First-principles data

[LDA] Zn4SeS3 in P-43m, substitutional Ga on the Zn site, 1 in every 16 substituted (remark: doubtful): total magnetic moment per cell = 0.924 μ_B
[PBEsol] MgS in P63mc, substitutional In on the Mg site (site 1 of 2), 1 in every 16 substituted (remark: doubtful: the moment doesn't fit the electron count, so bands are partly filled on this k-mesh): total magnetic moment per cell = 0.556 μ_B, maximum local spin moment = 0.109 μ_B
[MS2] Si7Ge in P-43m, neutral Si vacancy (next to 1 Ge and 3 Si), 32 atoms per supercell (remark: doubtful): total magnetic moment per cell = 2 μ_B
[PBE+D3(BJ)] Cs2Se in Pnma, neutral Cs vacancy (3-fold site), 24-atom cell (remark: doubtful): total magnetic moment per cell = 0.482 μ_B, maximum local spin moment = 0.027 μ_B
[r2SCAN] Cd2BaP2 in P-3m1, neutral Cd-on-P antisite, 30 atoms per supercell (remark: doubtful: the moment doesn't fit the electron count, so bands are partly filled on this k-mesh): total magnetic moment per cell = 0.783 μ_B, maximum local spin moment = 0.079 μ_B
[PBE] AlSb in F-43m, neutral Al-on-Sb antisite, 32-atom cell (remark: doubtful): total magnetic moment per cell = 0.221 μ_B, maximum local spin moment = 0.011 μ_B
[PBE+D3(BJ)] In3GaTeSe3 in P3m1, Sb substituting for Te, 1 in 4 (remark: doubtful: the moment doesn't fit the electron count, so bands are partly filled on this k-mesh): total magnetic moment per cell = 0.555 μ_B, maximum local spin moment = 0.043 μ_B
[PBE] Al2InSc3N6 in P4mm, neutral N self-interstitial, 48 atoms per supercell (remark: doubtful): total magnetic moment per cell = 0.110 μ_B, maximum local spin moment = 0.017 μ_B
[r2SCAN] SnSi4C5 in R3m, substitutional N on the C site (site 3 of 5), x_N = 20% (remark: doubtful): total magnetic moment per cell = 0.235 μ_B, maximum local spin moment = 0.061 μ_B
[r2SCAN] SnSi5 in Fmm2, neutral Sn vacancy (site 1 of 2), 36 atoms per supercell (remark: doubtful: the moment doesn't fit the electron count, so bands are partly filled on this k-mesh): total magnetic moment per cell = 1.041 μ_B, maximum local spin moment = 0.126 μ_B
[PW91] MoSSe, substitutional As on the S site in a sheet, x_As = 14.3% (remark: doubtful: the moment doesn't fit the electron count, so bands are partly filled on this k-mesh): total magnetic moment per cell = 0.559 μ_B, maximum local spin moment = 0.071 μ_B
[r2SCAN] ZnCd2MgS2O2 in Amm2, neutral Cd vacancy, 32 atoms per supercell: total magnetic moment per cell = 2 μ_B, maximum local spin moment = 0.276 μ_B
[PBEsol] MoW2S5Se, substitutional P on the S site (site 4 of 5) in a sheet, 1 in every 15 substituted (remark: doubtful: the moment doesn't fit the electron count, so bands are partly filled on this k-mesh): total magnetic moment per cell = 0.693 μ_B, maximum local spin moment = 0.083 μ_B
[PBE+D3] Cu3KO2 in R-3m, neutral Cu vacancy, 24 atoms per supercell: total magnetic moment per cell = 0.969 μ_B, maximum local spin moment = 0.119 μ_B
[PBEsol] cubic Sn2K2O3, neutral K vacancy, 28 atoms per supercell (remark: doubtful): total magnetic moment per cell = 0.479 μ_B, maximum local spin moment = 0.027 μ_B
[PBEsol] LiCl in R-3m, S substituting for Cl, under +1% of biaxial strain in the (111) plane, 12.5% S: total magnetic moment per cell = 1 μ_B, maximum local spin moment = 0.532 μ_B
[RPBE] GeSi2N4 in Cc, neutral N vacancy (site 3 of 4), 28 atoms per supercell: total magnetic moment per cell = 1 μ_B, maximum local spin moment = 0.096 μ_B
[PBE] ZrHfSi2O8 in I-4m2, neutral Si vacancy (site 1 of 2), 36 atoms per supercell: total magnetic moment per cell = 4 μ_B, maximum local spin moment = 0.710 μ_B
[HSEsol] ZnMg4O5 in R-3m, substitutional F on the O site (site 3 of 3), 1 in every 20 substituted (remark: doubtful): total magnetic moment per cell = 0.500 μ_B, maximum local spin moment = 0.033 μ_B
[PBE] LiF2H in R-3m, neutral H vacancy, under -2% of biaxial strain in the (0001) plane (on the ordered crystal's own axes), 32-atom cell: total magnetic moment per cell = 1 μ_B, maximum local spin moment = 0.432 μ_B
[WC] spinel Ni2GeO4, neutral Ni vacancy, 28 atoms per supercell (remark: doubtful: the moment doesn't fit the electron count, so bands are partly filled on this k-mesh): total magnetic moment per cell = 12.58 μ_B, maximum local spin moment = 1.501 μ_B
[PBE] Ga2TeSe, neutral Se-on-Ga antisite (next to 1 Ga and 3 Te) in a sheet, 64 atoms per supercell: total magnetic moment per cell = 1 μ_B, maximum local spin moment = 0.196 μ_B
[PW91] zinc-blende GaSb in F-43m, neutral Ga vacancy, 32-atom cell (remark: doubtful): total magnetic moment per cell = 0.001 μ_B, maximum local spin moment = 0.000 μ_B
[LDA] InAl2N3 in Cmc21, Cd substituting for In, 1 in 6: total magnetic moment per cell = 1 μ_B, maximum local spin moment = 0.274 μ_B
[revTPSS] delafossite ScCuO2 in R-3m, neutral H in an interstitial position, 28 atoms per supercell: total magnetic moment per cell = 1 μ_B, maximum local spin moment = 0.197 μ_B
[PBE] WCaBa2O6 in I4/m, neutral O vacancy (4-fold site), 30 atoms per supercell (remark: doubtful): total magnetic moment per cell = 0.241 μ_B, maximum local spin moment = 0.044 μ_B
[PBE] ZrHfO4 in P-4m2, substitutional N on the O site (next to 2 Hf), 1 in every 16 substituted: total magnetic moment per cell = 1 μ_B
[WC] t-HfO2, substitutional F on the O site, x_F = 25% (remark: doubtful): total magnetic moment per cell = 0.000 μ_B, maximum local spin moment = 0.000 μ_B
[PBEsol] delafossite RhCuO2 in R-3m, neutral Cu vacancy, (0001)-oriented, in-plane biaxial strain of +3%, supercell size 28 atoms (remark: doubtful: the moment doesn't fit the electron count, so bands are partly filled on this k-mesh): total magnetic moment per cell = 0.560 μ_B, maximum local spin moment = 0.062 μ_B
[r2SCAN] IrCo3Si4 in R3, substitutional Ga on the Si site (next to 6 Co, 1 Ir and 6 Si), 1 in every 16 substituted (remark: doubtful: the moment doesn't fit the electron count, so bands are partly filled on this k-mesh): total magnetic moment per cell = 1.373 μ_B, maximum local spin moment = 0.322 μ_B
[LDA] zincblende AlN, neutral N vacancy, 54 atoms per supercell (remark: doubtful: the moment doesn't fit the electron count, so bands are partly filled on this k-mesh): total magnetic moment per cell = 0.690 μ_B, maximum local spin moment = 0.067 μ_B
[r2SCAN] CaFe2Si4O12 in C2, N substituting for O (site 5 of 6), 1 in 24 (remark: not the ground state): total magnetic moment per cell = 19 μ_B, maximum local spin moment = 3.973 μ_B